DFT results

Compound & Space group & Method & D$_{calc}$ [g cm⁻³] \\
\hline
cesium iron oxide (Cs$_{2}$FeO$_{3}$) & C2/c, monoclinic & r2SCAN+U & 5.27 \\